Simulation summary

trigonal Mg2B (P-3m1), C substituting for B (CB), substitution level 1/18 by HSE06 => substitutional energy 0.85 eV
monoclinic scandium digermanide (C2/c), Al substituting for Ge (AlGe) (site 2 of 3), substitution level 1/32 by HSE06 => substitutional energy 0.11 eV
trigonal Pt2Al3 (P-3m1), Pb substituting for Pt (PbPt), substitution level 1/18 by PBEsol (remark: doubtful) => substitutional energy 4.48 eV
Zr2Ti3NbN6 (P3m1), Bi substituting for Zr (site 1 of 2), 1 in 8 by r2SCAN-L (remark: doubtful: it includes the strain energy of another functional's geometry) => substitutional energy 7.50 eV
monoclinic Nb4AsP3 (Pm), Ge substituting for As (GeAs) (site 2 of 2), substitution level 1/4 by TM (remark: doubtful: it includes the strain energy of another functional's geometry) => substitutional energy 1.01 eV
Pd4Si (Fdd2), Sn substituting for Si, 1 in 6 by optB88-vdW (remark: doubtful: it includes the strain energy of another functional's geometry) => substitutional energy 0.93 eV
Ga2B3P5 (Imm2), Sn substituting for P (next to 1 B), 1 in 15 by r²SCAN => substitutional energy 2.80 eV
NbCr4Ga (F-43m), Sn substituting for Ga, 1 in 4 by optB88-vdW (remark: doubtful: it includes the strain energy of another functional's geometry) => substitutional energy 0.43 eV
L12-ordered Fe3Pt, Ti substituting for Fe (TiFe), substitution level 1/24 by r²SCAN (remark: doubtful: it includes the strain energy of another functional's geometry) => substitutional energy -0.90 eV
tetragonal BaRh2SnAs (I4mm), Sb substituting for As (SbAs), substitution level 1/5 by PBEsol => substitutional energy 0.60 eV
LaBiTe (Pnma), Sr substituting for La, 1 in 8 by r²SCAN => substitutional energy 0.93 eV
cubic Ta4SiSe8 (F-43m), As substituting for Si (AsSi), substitution level 1/4 by vdW-DF3-opt2 (remark: doubtful: it includes the strain energy of another functional's geometry) => substitutional energy 0.09 eV
BaWO4 (C2/c), Si substituting for O, 1 in 16 by vdW-DF-cx (remark: doubtful: it includes the strain energy of another functional's geometry) => substitutional energy 7.21 eV
orthorhombic Mo2RhCo5 (Amm2), Nb substituting for Mo (NbMo) (site 1 of 2), substitution level 1/8 by r²SCAN (remark: doubtful) => substitutional energy -0.74 eV
hexagonal TiGa6 (P63/mmc), Sc substituting for Ti (ScTi), substitution level 1/6 by LDA (remark: doubtful: it includes the strain energy of another functional's geometry) => substitutional energy -0.43 eV
tetragonal digallium pentatelluride (I4/m), Rh substituting for Ga (RhGa), substitution level 1/8 by PBEsol (remark: doubtful: this method may have relaxed the cell to another structure than the given one) => substitutional energy 1.18 eV
monoclinic trihafnium tetranitride (C2/m), Lu substituting for Hf (LuHf) (site 2 of 2), substitution level 1/12 by r²SCAN (remark: doubtful) => substitutional energy 1.91 eV
L12 Ni3Ge, Li substituting for Ge (LiGe), substitution level 1/8 by r²SCAN => substitutional energy 1.22 eV
PdTl2F6 (Fm-3m), In substituting for Tl, 1 in 8 by MACE-MPA-0 (machine-learned potential) => substitutional energy 0.19 eV
half-Heusler VRuSb, Ir substituting for Ru (Ir_Ru), substitution level 1/8 by SCAN (remark: doubtful: it includes the strain energy of another functional's geometry) => substitutional energy -0.32 eV
rhombohedral Na2MnTeO6 (R3), N substituting for O (NO) (3-fold site), substitution level 1/24 by PBEsol => substitutional energy 3.99 eV
TaNbW4 (P-3m1), Zr substituting for Ta, 1 in 6 by r2SCAN+SOC (remark: doubtful: it includes the strain energy of another functional's geometry) => substitutional energy 0.85 eV
monoclinic Cd2ZnWO6 (P21/c), In substituting for Zn (InZn), substitution level 1/4 by WC (remark: doubtful: it includes the strain energy of another functional's geometry) => substitutional energy 0.84 eV
U2Ir2In (P4/mbm), Sn substituting for In, 1 in 6 by PET-OMat-S (machine-learned potential) => substitutional energy -0.40 eV